ErScNi (Pm), species: H2 O2
functional: r²SCAN
energy given off on taking up H2: 2.33 eV per molecule
mass that the first step takes up as H2: 0.74 %
energy given off on taking up O2: 13.13 eV per molecule
mass that the first step takes up as O2: 8.9 %